ZrPdNiSn (F-43m), (110) surface, 9.1 Å film by DFT (PBEsol) -> vacuum work function 4.1 eV
MoTi2Mg, (110) thin film, ~9 Å thick, indexed on the ordered crystal's axes, outermost Mg replaced by Ca by r2SCAN meta-GGA -> vacuum work function 3.5 eV
Au4In (I4/m), (100) surface, 6.6 Å film by r2SCAN meta-GGA -> vacuum work function 4.7 eV
Ga2Ti6O (Fm-3m, No. 225), (111)-oriented surface, thickness t = 4.6 Å by DFT (PBEsol) -> vacuum work function 4.5 eV